Ni(CH₃N(CH₂)CH₂CH₂N(CH₃)CH₃)Cl₂/NiAl(110) (Al/Ni-terminated) by rev-vdW-DF2 (remark: some starts fell apart, so it may be short-lived) -> net QTAIM charge on the adsorbate -2.18 e, adsorption-induced work function change at a coverage of one adsorbate per 1.64 nm² -0.99 eV, ω_max of the adsorbate (harmonic) 3059 cm-1
methylated a-SiO₂ slab modeling SiOCH, bearing 2.8 Si-CH₃ groups and 1.4 OH groups per nm², reaction [CHO2]* + Ru(tmm)(CO)3 → [CHO2]Ru(tmm)(CO)2* + CO (Ru(tmm)(CO)3 = tricarbonyl(trimethylenemethane)ruthenium) at a full inhibitor layer of HCOOH (bound by HCOOH + OH* → CHO2* + H2O; 1.4 per nm²), less one molecule per cell,, 1.45 nm² cell, gas at 10 Pa by transition-state theory on ωB97M-V//r2SCAN+rVV10 (remark: not checked against measurements; from a constrained structure, not a true saddle; one patch of a glass that a learned potential made; the slab may have a lower form; with estimated vibrations) -> log10 of the forward rate constant from the adsorbed state (s⁻¹) at 250 °C -5.3
IGZO (InGaZnO₄) [P2/m], H-vacancy pair (Hᵢ–v_O), with its cations ordered, on the O site with 3 In + 1 Zn neighbours at a mean 2.12 Å, net spin 1 μB at charge +2 and 0 μB at charge +1, in a metastable form at charge +1 by DD-r2SCAN (remark: one charge is never the lowest (negative U); the pair isn't bound at some charges; such values missed their lab check) -> classical (Franck-Condon) emission energy for radiative electron capture at charge +2 0.22 eV, vertical photoionisation energy for electron release from charge state +1 2.55 eV, vertical photoluminescence energy for hole capture at charge +1 1.53 eV, E_opt (vertical), hole photoionization to the valence band from charge +2 3.86 eV
the gas-phase dissociation AlMe2(OH) → AlMe(OH) + CH3 by ωB97M-V//ωB97X-D3(BJ) (remark: not checked against measurements) -> D_0 3.62 eV
unsupported (100) nanosheet comprising 8 cationic layers of t-Hf₀.₅Zr₀.₅O₂ (P42/nmc), indexed on a 3.6 × 3.6 × 5.2 Å cell, Hf and Zr in alternate planes, with 4 H2O taken up on each face per 37 Å² cell by r2SCAN+rVV10 (remark: not checked against measurements) -> surface stress σs parallel to the 5.18 Å side of the cell (+ tensile, − compressive) -0.69 N/m, surface stress perpendicular to the 5.18 Å cell edge (tensile positive) 2.55 N/m, absolute in-plane shear surface stress parallel to the 5.18 Å cell edge 0.20 N/m
As-doped 2H-MoTe₂ (P63/mmc) with 2.08% of Te sites substituted (5.4×10²⁰ cm⁻³), bulk layered crystal, periodic array of neutral dopants, at the undoped r2SCAN+rVV10 lattice, no spin-orbit coupling by TASK on r2SCAN+rVV10 geometries (remark: not checked against measurements) -> no. of itinerant holes per dopant atom 1
substitutional Rh on the Mo site in freestanding 2H-MoSe₂ monolayer by HSE06 (remark: a hybrid suits the metal reservoir poorly; a lower bound, as the guest's own compounds aren't counted; not checked against measurements) -> neutral defect formation energy (Mo-rich, Rh from fcc Rh) 2.82 eV, neutral defect formation energy (Se-rich, Rh from fcc Rh) 0.51 eV
CH3CH2CH2CH3 adsorbed on Ru/Si-terminated CsCl-type RuSi(110) by detailed balance with unit sticking on optB88-vdW//rev-vdW-DF2 (remark: the same calculation in rev-vdW-DF2 missed its lab check on binding energies) -> log10 of the desorption rate constant in s⁻¹ at 200 °C 10.5, log10 of the desorption rate constant in s⁻¹ at 300 °C 11.3, log10 of the desorption rate constant in s⁻¹ at 400 °C 11.9
gaseous GeCl2(thf), name: dichloro(tetrahydrofuran)germanium by ωB97X-D3(BJ) -> zero point energy (ZPE) 3.339 eV
uncovered (111) face of CoSi₂ with a terminal silicon–cobalt–silicon trilayer, surface Co atom (bonded to 7 Si, and to I of the adsorbate; 0.4 Å below the adsorbate-free surface's top heavy atom) beside intact adsorbed SiH2I2, coverage 0.91 per nm² by r2SCAN+rVV10 (remark: at best metastable, as a reacted form is lower) -> Co-Si bond length (min) 2.31 Å, largest bonded Co–Si distance 2.45 Å, surface–adsorbate Co–I bond length 2.68 Å
Ru(0001)-(1×1)-H with H in all fcc hollows, C atom (bonded to 2 N, and to Ru of the surface) of intact adsorbed 1,3-dimethylimidazol-2-ylidene, coverage 0.99 per nm² by r2SCAN ΔSCF on r2SCAN+rVV10 geometries (remark: not checked against measurements; at best metastable, as a reacted form is lower) -> core-level C 1s binding-energy shift (relative to C bonded to 2 N in gaseous IMe, after adding the adsorbate-free surface's work function) 0.97 eV, initial-state part of the C 1s shift (relative to C bonded to 2 N in gaseous IMe, after adding the adsorbate-free surface's work function) 3.58 eV, final-state (screening) part of the C 1s shift (relative to C bonded to 2 N in gaseous IMe, after adding the adsorbate-free surface's work function) -2.61 eV
*CH₃NH → *CH₃N + *H over Ir(111) by optB88-vdW//rev-vdW-DF2 (remark: the same calculation in rev-vdW-DF2 missed its lab check) -> forward barrier Ea,fwd, referenced to the adsorbed reactant 0.96 eV